| crystal | symmetry | functional | E_form [eV per atom] |
|---|---|---|---|
| SnCoFe2 | F-43m, #216 | DFT-PBEsol | 0.00 |